amorphous In-Ga-Zn-O (In:Ga:Zn = 2:1:1), H atom (neighbours Zn at 1.67 Å (which has 3 O), In at 1.96 Å (5 O); nearest O at 2.43 and 2.52 Å) at interstitial H (charge -1; as H on metal; nearest metals Zn at 1.7 Å, In at 2.0 Å, Ga at 2.7 Å, In at 3.2 Å and In at 3.3 Å) by LAK on r²SCAN geometries (remark: such values missed their lab check, which had only other elements; a learned potential made the glass; usually not the lowest form at this charge) -> electric quadrupole coupling constant C_Q of the ²H nucleus 0.042 MHz, quadrupole asymmetry parameter η 0.69
N interstitial at the Σ9 (221)[1-10] symmetric tilt GB of NiAl (CsCl structure), number of solute atoms per unit GB area = 1.35 nm⁻² by LAK + Landauer transport (remark: the same calculation in r2SCAN missed its lab check on pure metals' clean boundaries; a lower structure may exist; may not be converged) -> additional specific resistance due to the solute 0.15 fΩ m², specific resistance (resistance × area) 1.32 fΩ m², R̄ 58.4 %, G/A (Landauer) 0.4406 ×10¹⁵ S/m²